{"compound": "Al3NPAs", "space_group": "Imm2", "system": "+1% uniaxial strain along [010], other dimensions held", "method": "DFT (r2SCAN)", "⟨dNN⟩ [Å]": 2.190, "minimum first-shell distance around N [Å]": 2.026, "largest N–ligand distance in the first coordination shell [Å]": 2.045}
{"compound": "Nb2V3Al", "space_group": "R-3m", "system": "+2.4% biaxial strain in the (11-20) plane, other dimensions held", "method": "DFT (r2SCAN)", "⟨dNN⟩ [Å]": 2.646, "minimum first-shell distance around Nb [Å]": 2.909, "largest Nb–ligand distance in the first coordination shell [Å]": 3.363}
{"compound": "hcp iron", "system": "+2.25% shear strain between [0001] and [1-100]", "method": "DFT (r2SCAN)", "⟨dNN⟩ [Å]": 2.356, "minimum first-shell distance around Fe [Å]": 2.356, "largest Fe–ligand distance in the first coordination shell [Å]": 2.434}
{"compound": "Mn2AlGe", "space_group": "I4mm", "system": "on the lattice of Mn2GaGe", "method": "DFT (r2SCAN)", "remark": "doubtful: the cells may be in different spin or electronic states, so their differences needn't come from the stated change", "⟨dNN⟩ [Å]": 2.519, "mean Al-site bond distance (CN = 10) [Å]": 2.774}
{"compound": "MnSeF", "space_group": "P3m1", "system": "+1.5% shear strain between [11-20] and [1-100]", "method": "r2SCAN+rVV10", "⟨dNN⟩ [Å]": 2.259, "minimum first-shell distance around F [Å]": 2.140, "largest F–ligand distance in the first coordination shell [Å]": 2.183}
{"compound": "Sn3GeSe4", "space_group": "Pm, No. 6", "system": "-2.25% uniaxial strain along [010], other dimensions held", "method": "r2SCAN+rVV10", "⟨dNN⟩ [Å]": 2.671, "minimum first-shell distance around Se [Å]": 2.549, "largest Se–ligand distance in the first coordination shell [Å]": 2.799}
{"compound": "HfW2TiO8", "space_group": "Imm2, No. 44", "system": "on the lattice of HfZr2TiO8", "method": "DFT (r2SCAN)", "⟨dNN⟩ [Å]": 1.999, "mean W-site bond distance (CN = 6) [Å]": 2.026}
{"compound": "PbGe2Si5", "space_group": "Cm, No. 8", "system": "on the lattice of Sn2PbSi5", "method": "DFT (r2SCAN)", "⟨dNN⟩ [Å]": 2.486, "mean Ge-site bond distance (CN = 4) [Å]": 2.562}
{"compound": "Mg2Zn3S3Te2", "space_group": "R3m, No. 160", "system": "on the lattice of Cd2Zn3S3Te2", "method": "DFT (r2SCAN)", "⟨dNN⟩ [Å]": 2.461, "mean Mg-site bond distance (CN = 4) [Å]": 2.617}
{"compound": "C40 chromium disilicide", "system": "-1.5% biaxial strain in the (0001) plane, other dimensions held", "method": "DFT (r2SCAN)", "⟨dNN⟩ [Å]": 2.442, "minimum first-shell distance around Cr [Å]": 2.444, "largest Cr–ligand distance in the first coordination shell [Å]": 2.486}
{"compound": "gallane", "space_group": "Immm, No. 71", "system": "on the lattice of AlH3", "method": "r2SCAN+D3(BJ)", "⟨dNN⟩ [Å]": 1.726}
{"compound": "BNbO4", "space_group": "F-43m, No. 216", "system": "+2% biaxial strain in the (001) plane, other dimensions held", "method": "DFT (r2SCAN)", "⟨dNN⟩ [Å]": 1.544, "minimum first-shell distance around O [Å]": 1.482, "largest O–ligand distance in the first coordination shell [Å]": 1.482}
{"compound": "AgCuCdSiSe4", "space_group": "I-4", "system": "on the lattice of AgCuZnSiSe4", "method": "DFT (r2SCAN)", "⟨dNN⟩ [Å]": 2.365, "mean Cd-site bond distance (CN = 4) [Å]": 2.613}
{"compound": "tetragonal lead titanate", "system": "+1.5% shear strain between [110] and [001]", "method": "hybrid DFT (HSE06)", "⟨dNN⟩ [Å]": 1.962, "minimum first-shell distance around Ti [Å]": 1.716, "largest Ti–ligand distance in the first coordination shell [Å]": 1.982}
{"compound": "BaBi2Al2O7", "space_group": "R32, No. 155", "system": "+1.5% biaxial strain in the (0001) plane, other dimensions held", "method": "hybrid DFT (HSE06)", "⟨dNN⟩ [Å]": 1.900, "minimum first-shell distance around Bi [Å]": 2.064, "largest Bi–ligand distance in the first coordination shell [Å]": 2.064}
{"compound": "magnesium orthotitanate", "space_group": "C2/m, No. 12", "system": "on the lattice of Mg2HfO4", "method": "hybrid DFT (HSE06)", "⟨dNN⟩ [Å]": 1.989, "mean Ti-site bond distance (CN = 6) [Å]": 2.042}
{"compound": "Sn7Ge4Si", "space_group": "P3m1, No. 156", "system": "+2.4% biaxial strain in the (0001) plane, other dimensions held", "method": "DFT (r2SCAN)", "⟨dNN⟩ [Å]": 2.690, "minimum first-shell distance around Sn [Å]": 2.634, "largest Sn–ligand distance in the first coordination shell [Å]": 2.842}
{"compound": "Al3As2Sb", "space_group": "Cmc21, No. 36", "system": "on the lattice of Ga3As2Sb", "method": "DFT (r2SCAN)", "⟨dNN⟩ [Å]": 2.484, "mean Al-site bond distance (CN = 4) [Å]": 2.524}
{"compound": "TiVC", "space_group": "P4/nmm, No. 129", "system": "on the lattice of TiVN", "method": "DFT (r2SCAN)", "⟨dNN⟩ [Å]": 1.982, "mean C-site bond distance (CN = 6) [Å]": 2.101}
{"compound": "HfCuGa2", "space_group": "P4/mmm, No. 123", "system": "on the lattice of TaCuGa2", "method": "DFT (r2SCAN)", "⟨dNN⟩ [Å]": 2.724, "mean Hf-site bond distance (CN = 12) [Å]": 2.742}
{"compound": "Hg3PtSn8", "space_group": "Pm-3m", "system": "on the lattice of Zn3PtSn8", "method": "DFT (r2SCAN)", "⟨dNN⟩ [Å]": 2.804, "mean Hg-site bond distance (CN = 8) [Å]": 2.906}
{"compound": "double perovskite strontium aluminum tantalate", "system": "+3% biaxial strain in the (110) plane, other dimensions held", "method": "DFT (r2SCAN)", "⟨dNN⟩ [Å]": 2.124, "minimum first-shell distance around O [Å]": 1.949, "largest O–ligand distance in the first coordination shell [Å]": 2.015}
{"compound": "CdZnO2", "space_group": "P-4m2, No. 115", "system": "on the lattice of MgZnO2", "method": "DFT (r2SCAN)", "⟨dNN⟩ [Å]": 1.927, "mean Cd-site bond distance (CN = 4) [Å]": 2.079}
{"compound": "In2GaAlAs4", "space_group": "Amm2, No. 38", "system": "on the lattice of In2GaAlSb4", "method": "DFT (r2SCAN)", "⟨dNN⟩ [Å]": 2.716, "mean As-site bond distance (CN = 4) [Å]": 2.753}
{"compound": "ScTi3N4", "space_group": "Pm-3m, No. 221", "system": "on the lattice of ScHf3N4", "method": "DFT (PBEsol)", "⟨dNN⟩ [Å]": 2.244, "mean Ti-site bond distance (CN = 6) [Å]": 2.244}
{"compound": "In2AlP2As", "space_group": "P-3m1, No. 164", "system": "on the lattice of In2AlP2Sb", "method": "DFT (r2SCAN)", "⟨dNN⟩ [Å]": 2.737, "mean As-site bond distance (CN = 6) [Å]": 2.946}
{"compound": "SrCu2GeP", "space_group": "I4mm, No. 107", "system": "on the lattice of SrPd2GeP", "method": "DFT (r2SCAN)", "⟨dNN⟩ [Å]": 2.647, "mean Cu-site bond distance (CN = 4) [Å]": 2.503}
{"compound": "Te2P2S", "space_group": "R-3m, No. 166", "system": "on the lattice of Te2As2S", "method": "HSE06+D3", "⟨dNN⟩ [Å]": 2.670, "mean P-site bond distance (CN = 6) [Å]": 2.674}
{"compound": "SrZn2F6", "space_group": "C2/m", "system": "+2.4% biaxial strain in the (001) plane, other dimensions held", "method": "DFT (r2SCAN)", "⟨dNN⟩ [Å]": 2.065, "minimum first-shell distance around Zn [Å]": 1.962, "largest Zn–ligand distance in the first coordination shell [Å]": 2.113}
{"compound": "gallium tantalate", "space_group": "Cmmm, No. 65", "system": "+3% uniaxial strain along [100], other dimensions held", "method": "DFT (r2SCAN)", "⟨dNN⟩ [Å]": 2.004, "minimum first-shell distance around Ta [Å]": 1.993, "largest Ta–ligand distance in the first coordination shell [Å]": 2.015}
{"compound": "LiZrPdIn", "space_group": "F-43m", "system": "on the lattice of LiTiPdIn", "method": "DFT (r2SCAN)", "⟨dNN⟩ [Å]": 2.743, "mean Zr-site bond distance (CN = 8) [Å]": 2.743}
{"compound": "Sc2YAlN4", "space_group": "P4mm", "system": "on the lattice of Sc2InAlN4", "method": "hybrid DFT (HSE06)", "⟨dNN⟩ [Å]": 2.093, "mean Y-site bond distance (CN = 6) [Å]": 2.255}